tetragonal FeGaO$_{4}$ (space group No. 109), -1.6% (001) biaxial strain / HSE06 / theoretical smallest direct gap: 1.316 eV / largest spin moment on one atom: 2.612 μB
tetragonal As$_{2}$Co$_{2}$Y (space group No. 139) / HSE03 / volume: 16 Å³/atom
tetragonal Mo$_{8}$Nb (space group No. 139), -0.5% (001) biaxial strain / r²SCAN / lattice constant a: 9.450 Å / lattice constant c: 3.177 Å / density: 10.07 g/cm³ / mean distance to the nearest neighbour: 2.711 Å / shortest distance from Mo to its first shell of neighbours: 2.688 Å / longest distance from Mo to its first shell of neighbours: 2.760 Å
monoclinic Ag$_{2}$AsS$_{3}$SeZn (space group No. 9) / PBEsol / formation energy: -0.2 eV/atom
orthorhombic ordered Hf$_{0.5}$Ti$_{1.5}$CN (space group No. 47), (001) biaxial strain, ε$_{∥}$ = +1%, ε$_{⊥}$ = 0 / MS2 / density of states within about 0.2 eV of the Fermi level: 0.285 states/eV per atom
monoclinic BaBi$_{2}$ (space group No. 12) / MACE-MPA-0 (machine-learned potential) (remark: without LO-TO splitting) / highest zone-center phonon frequency: 93 cm-1
tetragonal Cu$_{9}$InSn$_{2}$ (space group No. 123) / PBEsol / density of states within about 0.4 eV of the Fermi level: 0.291 states/eV per atom
tetragonal BaFLaS$_{2}$ (space group No. 129) / MN15 / theoretical band gap: 2.7 eV